Simulation summary

With DFT-HSE06, we obtain for a neutral Ti vacancy defect (VTi) in Li2BaTiO4 (I-42m) (32-atom host supercell, chemical potentials taken from the elemental phases) (remark: doubtful: it includes the strain energy of another functional's geometry) a formation energy of 15.38 eV.
Calculations on HfZrAg2 (P4mm) with DFT-PBEsol yield a volume of 19.1 Å³/atom.
With DFT (LDA), we obtain for a (010) slab of Sc6Se2S3 (C2/m) (slab thickness = 11.0 Å) a density of states within about 0.2 eV of the Fermi level of 0.744 states/eV per atom.
Calculations on TaNb5 (F-43m) with DFT-r2SCAN yield a density of states within about 0.4 eV of the Fermi level of 0.946 states/eV per atom and an energy of mixing from Nb and Ta in the Fd-3m structure of -15.19 meV/atom.
With DFT-r2SCAN, we obtain for a (001) slab of HfMoGe (Pnma) (slab thickness = 16.5 Å) a surface energy of 2.29 J/m2.
With DFT-r2SCAN, we obtain for a (110) slab of Ca3ZrPd4 (P4/mmm) (slab thickness = 7.2 Å) a mean distance to the nearest neighbour of 2.853 Å, a distance between the film's outermost nuclei of 5.196 Å and a shortest distance between two atoms of 2.655 Å.
With DFT-PBEsol, we obtain for Te substituting for Cl (TeCl) in Ag2ClF2 (Fddd) (1 of 6 replaced) a substitution energy of 0.67 eV.
Calculations on Al substituting for Ga (AlGa) in Pt4Zn3Ga (C2/m) (1 of 4 replaced) with GAM (remark: doubtful: it includes the strain energy of another functional's geometry) yield a substitution energy of -0.15 eV.
Calculations on P substituting for Te (next to 1 Cu and 2 Pd) in PdCuTe4 (P2/m) (1 in 32) with DFT (LDA) yield a density of states within about 0.4 eV of the Fermi level of 0.513 states/eV per atom.
Calculations on a neutral C interstitial in Hf6NbC7 (R-3m) (42-atom cell) with DFT-HSE06 yield a density of states within about 0.4 eV of the Fermi level of 0.161 states/eV per atom.
With OFR2, we obtain for a neutral S self-interstitial (S_{i}) in Cd3Zn4S7 (Cm) (28-atom host supercell, chemical potentials taken from the elemental phases) (remark: doubtful: it includes the strain energy of another functional's geometry) a formation energy of 1.37 eV.
Calculations on ordered LiTa0.5Nb0.5O3 (Pmm2) with DFT-PBEsol yield a lattice constant a of 3.910 Å, a lattice constant b of 7.820 Å and a lattice constant c of 4.039 Å.
With DFT-r2SCAN, we obtain for neutral antisite Pd on the Ge sublattice (PdGe) in PdGeTe (P213) (24-atom supercell) a density of states within about 0.4 eV of the Fermi level of 0.354 states/eV per atom.
Calculations on V substituting for Fe (next to 2 Fe and 6 Si) in Fe2Si (P-3m1) (1 in 24) with DFT-r2SCAN (remark: doubtful) yield a density of states within about 0.4 eV of the Fermi level of 0.456 states/eV per atom, a spin polarisation near the Fermi level of 27.91 %, a net spin moment of the cell of 25.48 μB and a largest spin moment on one atom of 2.757 μB.
With DFT-PBEsol, we obtain for a (11-20) slab of La2CoAlO6 (R-3) (slab thickness = 8.0 Å) a surface energy of 1.46 J/m2.
With PET-MAD-S 1.6 (machine-learned potential), we obtain for ordered Cs0.25Rb0.75Hg (P1) a bulk modulus of 9 GPa.
With PET-MAD-S 1.6 (machine-learned potential), we obtain for Ba2SrCu3As3 (R32) a bulk modulus of 57 GPa.
With DFT-r2SCAN, we obtain for Ca substituting for K in K2NaRhH6 (P-3m1) (1 in 12) (remark: doubtful) a net spin moment of the cell of 0.333 μB and a largest spin moment on one atom of 0.028 μB.
Calculations on a (0001) slab of TaCo2Ni (R-3m) (slab thickness = 6.2 Å) with DFT-HSE06 (remark: doubtful: it includes the strain energy of another functional's geometry) yield a surface energy of 1.80 J/m2.
Calculations on orthorhombic gersdorffite (nickel arsenide sulfide) with DFT-PBEsol yield an elastic Debye temperature of 442.5 K.
Calculations on neutral antisite Rh on the Au sublattice (RhAu) in SrRhAuGa2 (P4/nmm) (30-atom host supercell, chemical potentials taken from the elemental phases) with MACE-MPA-0 (machine-learned potential) yield a formation energy of -0.12 eV.
With PBEsol+DMFT, we obtain for a (100) slab of orthorhombic SrCuO2 (slab thickness = 3.6 Å) a largest lasting moment of a d shell in the paramagnet of 0.809 μB and a largest instantaneous moment of a d shell of 0.929 μB.
With DFT-PBEsol, we obtain for a (010) slab of Pd4CuSn (C2/m) (slab thickness = 4.3 Å) (remark: doubtful) a density of states within about 0.2 eV of the Fermi level of 0.662 states/eV per atom.
With DFT-HSE06, we obtain for the (311) surface of L12 TaIr3 (Pm-3m) (3.5 Å film) (remark: doubtful: it includes the strain energy of another functional's geometry) a surface energy of 3.60 J/m2.